BCoNi$_{2}$ [Pnma] was studied in DFT (r2SCAN), where its net magnetization equals 0.48 Bohr magnetons per atom.
AuMgTi$_{2}$ [Pm] was studied in DFT (r2SCAN) (remark: the magnetic order is undecided), where its net magnetization equals 0.00 Bohr magnetons per atom.
Within DFT (r2SCAN), InNZn$_{2}$ [Pmc2$_{1}$] is found to have a net magnetization of 0.00 Bohr magnetons per atom.
Within r2SCAN+rVV10, GeIn$_{2}$Te$_{4}$ [P3] is found to have a net magnetization of 0.00 Bohr magnetons per atom.